Computed values

Mg$_{4}$O$_{7}$Zn$_{3}$ in R$\bar{3}$m, no. 166, ε_[1$\bar{1}$00] = +3%, uniaxial / r2SCAN meta-GGA / lattice parameter c 51.08 Å / volumetric mass density 4.993 g/cm^3 / average nearest-neighbor distance 2.104 Å / min. Zn–1NN distance 2.117 Å / maximum distance from Zn to its first-shell neighbors 2.203 Å / average strain perpendicular to the loading direction -0.660 %
Ge$_{6}$Ti$_{9}$Zr in Amm2, no. 38, at a pressure of 9 GPa / GGA-PBE / density of states within about 0.4 eV of the Fermi energy 0.702 states/eV per atom
NiRu in P4/mmm, no. 123, strained +1.5% in shear between [001] and [100] / PET-OMAD-S (machine-learned potential) (remark: without LO-TO splitting) / maximum zone-center phonon frequency (no LO-TO splitting) 254 1/cm
Ge9Si2C5 in Pm, at 12 GPa / GGA-PBEsol / volumetric mass density 5.990 g/cm^3 / average nearest-neighbor distance 1.923 Å / min. Ge–1NN distance 1.903 Å / maximum distance from Ge to its first-shell neighbors 2.927 Å / relative volume variation -18.71 %
Hf$_{2}$N$_{5}$Nb$_{2}$Zr in Immm, no. 71, biaxially strained by +0.75% in the (001) plane / GGA-PBEsol / a 3.172 Å / lattice constant b 4.485 Å / lattice parameter c 15.72 Å / volumetric mass density 10.46 g/cm^3 / average nearest-neighbor distance 2.220 Å / min. N–1NN distance 2.196 Å
AsTl in Pm$\bar{3}$m, no. 221 / GGA-PBEsol / volume per atom 23.1 Å^3/atom
Al$_{3}$As$_{5}$Ga$_{3}$Sb in P3m1, no. 156 / GGA-PBE / a 4.106 Å / lattice parameter c 20.32 Å / volumetric mass density 4.402 g/cm^3 / average nearest-neighbor distance 2.507 Å
HgZnGa4S8 in C2, at 6 GPa / r2SCAN meta-GGA / hole eff. mass (directional harmonic avg.) 0.432 m_0
Cu$_{6}$NiPt in P4/mmm, no. 123 / PET-OMat-S (machine-learned potential) / heat of formation -0.06 eV atom⁻¹
HfGeO4 in P-421m / GGA-PBE / static k value 25.3
O1-NiO2 in P-3m1, -0.75% biaxial strain in the (0001) plane / PBE+D3(BJ) / lowest zone-center optical phonon frequency (negative if imaginary) 485.5 1/cm
MgO$_{2}$Zn in R$\bar{3}$m, no. 166, under uniaxial strain of +1% in the [11$\bar{2}$0] direction, other dimensions fixed / MACE-MPA-0 (machine-learned potential) / lowest zone-center optical phonon frequency (negative if imaginary) 101.2 1/cm
CoFe$_{2}$Pt in P2/m, no. 10 / GGA-PBE / heat of formation -0.04 eV atom⁻¹
Au$_{2}$Lu in I4/mmm, no. 139 / TPSS (remark: doubtful) / Fermi-surface average of v$_{F}$ 7.306 10⁵ m/s
Co$_{3}$Fe$_{2}$Ni$_{3}$ in P4mm, no. 99, ε_[001] = +1%, uniaxial / EAM (force field) / volume per atom 11.2 Å^3/atom
GeO$_{6}$Si$_{2}$ in C222, no. 21, under uniaxial strain of +3% in the [010] direction, other dimensions fixed / CHGNet 0.3.0 (machine-learned potential) / E$_{strained}$ − E$_{unstrained}$ 5.401 meV atom⁻¹ / tension-positive uniaxial stress 3.800 GPa
MgZn2O3 in C2/m, +0.8% uniaxial strain along [100] / PET-OMat-S (machine-learned potential) / volume per atom 10.1 Å^3/atom
B$_{4}$CoFe$_{3}$ in Pm, no. 6 / GGA-PBEsol / density of states within about 0.2 eV of the Fermi energy 0.702 states/eV per atom / near-E$_{F}$ spin polarization -72.57 % / maximum local spin moment 1.245 μB
TiCo2Al in P4/mmm, -1.5% uniaxial strain along [001] / EAM (force field) (remark: doubtful: it relaxed to a cell whose proportions differ from the given one's by over 8%) / volume per atom 13.9 Å^3/atom
Al$_{3}$As$_{2}$Sb in P3m1, no. 156 / PBE0 / calculated energy band gap 2.02 eV
Ag$_{2}$Al$_{5}$IrRu in Pmm2, no. 25 / r2SCAN meta-GGA / density of states within about 0.2 eV of the Fermi energy 0.529 states/eV per atom / near-E$_{F}$ spin polarization -25.55 % / maximum local spin moment 1.479 μB
HfO2 in P42/nmc, -2% biaxial strain in the (001) plane / GGA-PBE / E$_{strained}$ − E$_{unstrained}$ 17.09 meV atom⁻¹ / mean biaxial stress (tension positive) -12.16 GPa
BaGaGeH in P3m1, no. 156, +4.5% biaxial strain in (11$\bar{2}$0), no Poisson relaxation / PBE+D3 (remark: without LO-TO splitting) / maximum zone-center phonon frequency (no LO-TO splitting) 985 1/cm
GeMg$_{2}$O$_{6}$Sn in R3, no. 146 / rigid-ion Morse (force field) / bulk modulus K 175 GPa